Formula  Case  Method  Remark  Excess specific resistance relative to the clean boundary [fΩ m²]  Resistance–area product (RA) [fΩ m²]  R̄ [%]  Landauer G/A [×10¹⁵ S/m²]
Sc at the Σ3 (112)[1-10] CTB in BCC Mo  substitutional at Mo site, 2.74 solute atoms/nm²  LAK + Landauer transport  the same calculation in r2SCAN missed its lab check on pure metals' clean boundaries; the solute hardly binds there; the solute's site lies off the boundary plane; may not be converged  0.192  0.868  50.0  0.5761